Computed values

Mo2TiSe6 (C2/m, monoclinic) / HISS (remark: doubtful) / DOS near EF (about ±0.2 eV): 0.119 states/eV per atom
Ni2B (I4/mcm, tetragonal), under an applied pressure of 8 GPa / LDA / DOS near EF (about ±0.2 eV): 0.572 states/eV per atom
HfPd3Zn2 (P4/mmm) / GGA-PBEsol / DOS near EF (about ±0.2 eV): 0.419 states/eV per atom / direction-averaged Drude plasma frequency: 5.396 eV / unscreened plasma energy in the basal plane: 5.910 eV / c-axis unscreened plasma energy: 4.183 eV / bulk resistivity × MFP, directional mean: 11.32 10⁻¹⁶ Ω m² / in-plane ρ0 × λ (⊥ c): 9.436 10⁻¹⁶ Ω m²
IrRhZnAl (F-43m, cubic), biaxial ε∥ = -0.8%, (110) plane / HSEsol+SOC / DOS near EF (about ±0.2 eV): 0.187 states/eV per atom / average Fermi velocity: 11.64 10⁵ m/s / E_strain: 2.465 meV/atom / ⟨σ∥⟩ (tension positive): -3.865 GPa
InBSb2 (P-4m2, tetragonal) / r²SCAN / DOS near EF (about ±0.2 eV): 0.075 states/eV per atom
RbAgAsCl6 (C2, monoclinic) / HSE (remark: doubtful: the average over energy may be far from the value at the Fermi level itself, and can even change the other way) / DOS near EF (about ±0.2 eV): 0.523 states/eV per atom
HfNi3Zn4 (I4/mmm, tetragonal) / r²SCAN / DOS near EF (about ±0.2 eV): 0.398 states/eV per atom
Ca2Pd3Cu (R-3m, rhombohedral) / r²SCAN / DOS near EF (about ±0.2 eV): 0.360 states/eV per atom / direction-averaged Drude plasma frequency: 4.292 eV / unscreened plasma energy in the basal plane: 4.151 eV / c-axis unscreened plasma energy: 4.561 eV / bulk resistivity × MFP, directional mean: 17.03 10⁻¹⁶ Ω m² / in-plane ρ0 × λ (⊥ c): 18.05 10⁻¹⁶ Ω m²
Y4ZnSi3 (P4/mmm, tetragonal) / LDA (VWN) / DOS near EF (about ±0.2 eV): 0.811 states/eV per atom
LaRu2RhB2 (Cmmm), on the lattice of YRu2RhB2 / BLYP / DOS near EF (about ±0.2 eV): 0.504 states/eV per atom
NbTi3 (I4/mmm, tetragonal) / r²SCAN / DOS near EF (about ±0.2 eV): 1.506 states/eV per atom / average Fermi velocity: 2.553 10⁵ m/s / GH: 25.21 GPa / Hill Young's modulus EH: 70.76 GPa / elastic stiffness coefficient c11: 125.3 GPa / elastic stiffness coefficient c12: 114.3 GPa
IrNiCu2Al4 (Pmmm, orthorhombic) / GGA-PBEsol / DOS near EF (about ±0.2 eV): 0.334 states/eV per atom / GH: 62.22 GPa / Hill Young's modulus EH: 165.8 GPa / Poisson's ratio (Hill): 0.332 / polycrystalline longitudinal sound velocity: 5.599 km/s / speed of sound (shear waves, polycrystal): 2.805 km/s
MoCo2B4 (Immm, orthorhombic) / r²SCAN / DOS near EF (about ±0.2 eV): 0.256 states/eV per atom
RuRh4Ti5 (P4/mmm, tetragonal) / GGA-PBEsol / DOS near EF (about ±0.2 eV): 1.173 states/eV per atom
SnSiGe2 (P3m1), +3% biaxial strain in the (0001) plane / rSCAN (remark: doubtful: the k-mesh, or the interpolation on it, may be too coarse) / DOS near EF (about ±0.2 eV): 0.047 states/eV per atom
α-Ti, -1% [11-20] uniaxial strain / r²SCAN+rVV10 / DOS near EF (about ±0.2 eV): 0.927 states/eV per atom / average Fermi velocity: 3.124 10⁵ m/s / E_strain: 1.008 meV/atom / uniaxial stress (+ tensile, − compressive): -1.412 GPa
W5Cu (P4/mmm, tetragonal), cell parameters taken from Nb5Cu / r²SCAN+SOC / DOS near EF (about ±0.2 eV): 0.554 states/eV per atom
Nb3Ru (Immm, orthorhombic) / r²SCAN+SOC / DOS near EF (about ±0.2 eV): 0.579 states/eV per atom / average Fermi velocity: 5.344 10⁵ m/s
Cr2MoVN4 (P3m1) / GGA-PBEsol / DOS near EF (about ±0.2 eV): 0.542 states/eV per atom / GH: 249.4 GPa / Hill Young's modulus EH: 610.8 GPa / elastic stiffness coefficient c11: 654.9 GPa / elastic stiffness coefficient c12: 178.7 GPa / elastic stiffness coefficient c13: 209.1 GPa
L21 Co2MnGa / HISS / DOS near EF (about ±0.2 eV): 0.216 states/eV per atom / near-EF spin polarization: 3.91 % / maximum local spin moment: 4.205 μ_B; vs observed: ordered moment 3 μB (L21, for Mn)
SrMgAg5 (I-4m2) / r²SCAN (remark: doubtful) / DOS near EF (about ±0.2 eV): 0.389 states/eV per atom
CdNbPt2 (P4/mmm, tetragonal) / LAK / DOS near EF (about ±0.2 eV): 0.410 states/eV per atom
ReCrB2 (Amm2) / HSE / DOS near EF (about ±0.2 eV): 0.424 states/eV per atom / average Fermi velocity: 5.648 10⁵ m/s / GH: 198.8 GPa / Hill Young's modulus EH: 504.0 GPa / Poisson's ratio (Hill): 0.268 / polycrystalline longitudinal sound velocity: 7.231 km/s
In3NAsSb (P3m1), +1% uniaxial strain along [1-100], other dimensions held / MS2 / DOS near EF (about ±0.2 eV): 0.167 states/eV per atom
BaCa2LaCu (P4/mmm, tetragonal) / r²SCAN+rVV10 / DOS near EF (about ±0.2 eV): 1.086 states/eV per atom
CaYS2 (R-3m, rhombohedral) / OFR2 / DOS near EF (about ±0.2 eV): 0.336 states/eV per atom / average Fermi velocity: 6.607 10⁵ m/s
CrCoNi2 (P4/mmm, tetragonal), cell parameters taken from CrCoPt2 / GGA-PBEsol (remark: doubtful) / DOS near EF (about ±0.2 eV): 1.500 states/eV per atom / average Fermi velocity: 1.767 10⁵ m/s / near-EF spin polarization: 93.93 % / maximum local spin moment: 2.775 μ_B
LiMoOsGa (F-43m, cubic), cell parameters taken from LiMoOsAl / r²SCAN+SOC / DOS near EF (about ±0.2 eV): 0.105 states/eV per atom
Ir3Rh (Pm-3m, cubic) / LDA (VWN) / DOS near EF (about ±0.2 eV): 1.022 states/eV per atom / average Fermi velocity: 6.139 10⁵ m/s
Ru2AlGa (P4/mmm) / LDA (VWN) / DOS near EF (about ±0.2 eV): 0.823 states/eV per atom / average Fermi velocity: 4.737 10⁵ m/s
Mg2ScZrAu2In2 (P-4m2, tetragonal) / vdW-DF3-opt2 / DOS near EF (about ±0.2 eV): 0.358 states/eV per atom
Ta3Ti2CN4 (P-6m2, hexagonal), cell parameters taken from Ta3V2CN4 / PBEsol+SOC / DOS near EF (about ±0.2 eV): 0.527 states/eV per atom / maximum local spin moment: 0.126 μ_B / max. abs. orbital moment on a single atom: 0.003 μ_B